Simulation summary

dissociation of adsorbed 1,3-cyclohexadiene into adsorbed cyclo[CH₂CHCHCHCHCH] and adsorbed H on Mo(111), chd: 1,3-cyclohexadiene; optB88-vdW//rev-vdW-DF2 (remark: not checked against measurements); reaction energy at infinite separation of the adsorbed species -0.21 eV
non-crystalline SiO₂ with 4.1 surface OH groups per square nanometer, H2O adsorbed on a full inhibitor layer of acetic acid (bound by AcOH + OH* → C2H3O2* + H2O; 3.4 per nm²), supercell area 1.45 nm², p_gas = 10 Pa; transition-state theory on r²SCAN+rVV10 (remark: this method missed its lab check on layers' densities and losses; one patch of a glass that a learned potential made; the slab has a lower form); log10 of the equilibrium fractional coverage by the intact molecule at 250 °C, ignoring reactions -6.5
aqueous conversion of [Pb(H3SiO4)(H2O)3]⁺ (distorted seesaw, singlet, ligand bound by 1 O, protonated at O ×3) to [Pb(H3SiO4)(H2O)4]⁺ (square pyramidal, singlet, ligand bound by 1 O, protonated at O ×3), balanced by liquid water; ligand, in any protonation state: silicate; LC-ωPBE-D3(BJ)/SMD//B3LYP-D4 with no outer waters (remark: not checked against measurements); standard free energy change ΔG° at 25 °C 11.5 kJ mol⁻¹
β-trisilicon tetranitride, Cr dopant on a Si site (Cr_Si), charge +1, spin 1/2, about Cs symmetry, nucleus: Si with 4 N at 1.72 to 1.76 Å, 3.11 Å from the atom with the most spin, mean of 2 alike; HSE (remark: the isotropic part lacks core polarization); ²⁹Si A-tensor principal component of least magnitude -2.16 MHz; median-magnitude eigenvalue of A(²⁹Si) -2.75 MHz; ²⁹Si A-tensor eigenvalue of greatest magnitude -4.38 MHz
Cl at the coincidence boundary between Cu (111) and 3C-SiC (1̄1̄1̄) terminated by C, Γ = 1/0.72 atoms/nm², 13:9 interface supercell, twisted by 13.9°, SiC lattice strained -1.4% and -1.4%; GGA-PBEsol (remark: not checked against measurements; an idealized interface, with no sites tried inside the SiC); segregation energy at the most stable site, relative to a substitutional site in bulk Cu (negative = favorable segregation) -0.75 eV
Si–Si bond-breaking reaction of F⁻ with SiH₂(OH)-Si(SiH₃)(GeH₃)₂, a cluster model for SiGe, in water, 1 M etchant, 3 more waters treated explicitly, associative channel; ωB97M-V/SMD//B3LYP-D4 (remark: this method missed its lab check); reactant complex (RC) electronic energy relative to infinitely separated reactants -48.9 kJ mol⁻¹; electronic energy of TS1 (Si–F bond formation) relative to the isolated reactants -34.6 kJ mol⁻¹; relative electronic energy of the first intermediate (adduct, separated reactants = 0) -53.3 kJ mol⁻¹; electronic energy at the second saddle point (breaking Si···Si bond) with the separated reactants taken as zero -15.3 kJ mol⁻¹; INT2 electronic energy relative to infinitely separated reactants (bond broken, new substituent on the central atom) -62.1 kJ mol⁻¹; relative electronic energy of TS3 (H transfer, separated reactants set to zero) -32.5 kJ mol⁻¹
Sb4 cluster adsorbed on clean TiN(100), without surface reaction; r²SCAN+rVV10 (remark: this method missed its lab check); energy of the heaped or upright form less the flat-lying form 0.75 eV
hexagonal niobium(III) nitride (NbN) (space group P6̄m2), Co dopant on a N site (Co_N); r²SCAN (remark: not checked against measurements); E_sol(Co) vs. bulk Co and N₂ 7.93 eV
glassy ZrSiO₄, reaction Zr-O + H2O → Zr-OH + H-O of one molecule with one Zr-O bond, one scissile bond of 2.07 Å selected for a low-lying transition state, with 5 O around the target Zr and 3 Zr around the leaving O, whose other bonds are at 99° and 155° to it; r²SCAN+rVV10 (remark: a learned potential made the glass); calculated band gap Eg at Γ of the pristine host (no molecule present) 4.21 eV; calculated Eg (supercell, Γ, pre-reaction complex) 4.23 eV
SiO on Ru(101̄1); detailed balance with unit sticking on rev-vdW-DF2 (remark: this method missed its lab check on binding energies); log10 of the desorption rate constant in s⁻¹ at 200 °C -19.8; log10 of the desorption rate constant in s⁻¹ at 300 °C -13.4; log10 of the desorption rate constant in s⁻¹ at 400 °C -9.0
dissociative ionization of gaseous GeH₂Cl into GeHCl + H⁺ + 2 e⁻ by electron impact; B2GP-PLYP-D3(BJ)//ωB97X-D3(BJ) (remark: not checked against measurements); minimum energy thermochemically required for the reaction at 0 K 15.44 eV
In-Ga-Zn oxide (amorphous, 5:1:6 metal atomic ratio), O atom (of a hydroxyl; neighbours In at 2.15 Å (which has 5 O), In at 2.20 Å (6 O), Zn at 2.27 Å (5 O); H at 0.973 Å; 0.97 Å from the defect) at interstitial H (charge +1; as a hydroxyl; nearest metals Zn at 2.3 Å, In at 2.4 Å, In at 2.5 Å, Zn at 2.6 Å and In at 3.0 Å), convolved with a 1 eV broadening function, energies calibrated on the observed peak of ZnO; LAK with a full core hole on r²SCAN geometries (remark: not checked against measurements; a learned potential made the glass); O K-edge absorption intensity at the top of peak 1 of 2 (as a cross section) 1.54 Mb; O K-edge XANES peak height (absolute cross section, 2nd of 2 peaks) 0.92 Mb